Computed values

| Compound | Theory | Shortest bond from adsorbate C to surface Ir [Å] | Longest C-C bond length within the adsorbate [Å] |
|---|---|---|---|
| cyclopentadiene molecule adsorbed on the (211) face of iridium | rev-vdW-DF2 | 2.17 | 1.52 |